Simulation summary

1. Ti3SiC2 (P63/mmc), (10-10) surface: r2SCAN specific surface energy 2.07 J m⁻²
2. cadmium lead arsenide (Cd<sub>2</sub>PbAs<sub>2</sub>) (P-3m1), (10-10) facet: r²SCAN+rVV10 specific surface energy 0.62 J m⁻²
3. Nb2Mn3Al (P63/mmc), (11-22) surface: r2SCAN specific surface energy 2.27 J m⁻²
4. AgMn4AsTe3 (Pmm2), (001) surface: r²SCAN+rVV10 (remark: may be polar) specific surface energy 0.19 J m⁻²
5. Al<sub>2</sub>InBeSiN<sub>5</sub> (Cc), (132) facet: r2SCAN specific surface energy 2.16 J m⁻²
6. SbBr (P2<sub>1</sub>/m), (102) facet: r²SCAN+rVV10 specific surface energy 0.16 J m⁻²
7. intermetallic WOs (Pmma), (111) facet: r2SCAN specific surface energy 3.04 J m⁻²
8. InCd<sub>5</sub>Sb<sub>2</sub>As<sub>3</sub> (Cc), (011) facet: r²SCAN+rVV10 specific surface energy 0.57 J m⁻²
9. nickel chromium oxide (Ni<sub>2</sub>CrO<sub>5</sub>) (I4<sub>1</sub>/amd), (103) facet: r²SCAN+U specific surface energy 0.83 J m⁻²
10. C7HN (Pnma), (021) surface: r2SCAN specific surface energy 0.06 J m⁻²
11. copper zirconium nitride (CuZr<sub>2</sub>N<sub>3</sub>) (Immm), (011) facet: r2SCAN specific surface energy 1.17 J m⁻²
12. Co2HfAl (Fm-3m), (210) surface: r2SCAN specific surface energy 2.71 J m⁻²
13. iron cobalt aluminum silicide (Fe<sub>2</sub>Co<sub>4</sub>AlSi) (P4/mmm), (111) facet: r2SCAN specific surface energy 2.83 J m⁻²
14. Ti4CoC2 (Cmcm), (023) surface: r2SCAN specific surface energy 2.34 J m⁻²
15. Ti4ON4 (I4/m), (110) surface: r2SCAN specific surface energy 1.64 J m⁻²
16. Cs2Mg2Be3F12 (P213), (110) surface: r2SCAN specific surface energy 0.78 J m⁻²